Simulation summary

[PET-OMAD-S+D3(BJ) (machine-learned potential)] ZrPtS4 (C2/m), +1.6% uniaxial strain along [001], other dimensions held: lowest Γ-point phonon frequency excluding acoustic modes (imaginary reported as negative) = -98.62 cm^-1
[PET-OMAD-S (machine-learned potential)] TeSe3 (P4/mmm), +1.6% uniaxial strain along [001]: lowest Γ-point phonon frequency excluding acoustic modes (imaginary reported as negative) = 60.34 cm^-1
[PBE+D3(BJ)] AsSbCl3I3 (P3, #143): lowest Γ-point phonon frequency excluding acoustic modes (imaginary reported as negative) = 47.15 cm^-1, average high-frequency dielectric constant = 5.371, directionally averaged long-wavelength refractive index = 2.318, optical birefringence (extraordinary minus ordinary) = -0.426
[DFT (r2SCAN)] In6P5As (C222): lowest Γ-point phonon frequency excluding acoustic modes (imaginary reported as negative) = 60.68 cm^-1
[DFT-PBEsol] MgSnN2 (R3m, #160), same cell size and shape as MgGeN2: lowest Γ-point phonon frequency excluding acoustic modes (imaginary reported as negative) = 68.49 cm^-1
[PBEsol+D3(BJ)] InP, +1% (001) biaxial strain: lowest Γ-point phonon frequency excluding acoustic modes (imaginary reported as negative) = 305.5 cm^-1
[MACE-MPA-0+D3(BJ) (machine-learned potential)] InAl5P6 (P31m): lowest Γ-point phonon frequency excluding acoustic modes (imaginary reported as negative) = 83.28 cm^-1
[PET-OMat-S (machine-learned potential)] Nb4ZrC2N3 (P-6m2): lowest Γ-point phonon frequency excluding acoustic modes (imaginary reported as negative) = 79.50 cm^-1
[DFT-PBE] CaHfO2S (P4/mmm, #123), at p = 3 GPa: lowest Γ-point phonon frequency excluding acoustic modes (imaginary reported as negative) = -209.1 cm^-1
[DFT-PBE] SnC3O8 (C2/m, #12): lowest Γ-point phonon frequency excluding acoustic modes (imaginary reported as negative) = -849.5 cm^-1
[DFT-PBEsol] ordered Ge0.75Sn0.25 (P3m1, #156): lowest Γ-point phonon frequency excluding acoustic modes (imaginary reported as negative) = 35.80 cm^-1
[SevenNet-l3i5+D3(BJ) (machine-learned potential)] ordered Cd0.5Zn0.5O (R3m, #160), +1% (11-20) biaxial strain: lowest Γ-point phonon frequency excluding acoustic modes (imaginary reported as negative) = 61.38 cm^-1
[DFT-PBEsol] In3GaSbAs3 (Pmm2, #25): lowest Γ-point phonon frequency excluding acoustic modes (imaginary reported as negative) = 39.63 cm^-1
[r2SCAN+rVV10] In4TeSe2S (P3m1, #156): lowest Γ-point phonon frequency excluding acoustic modes (imaginary reported as negative) = 17.88 cm^-1
[MACE-MPA-0 (machine-learned potential)] rock-salt LiH, -3% strain applied along the [110] axis: lowest Γ-point phonon frequency excluding acoustic modes (imaginary reported as negative) = 627.9 cm^-1
[DFT-PBEsol] PbSnMoO6 (P312, #149): lowest Γ-point phonon frequency excluding acoustic modes (imaginary reported as negative) = -53.51 cm^-1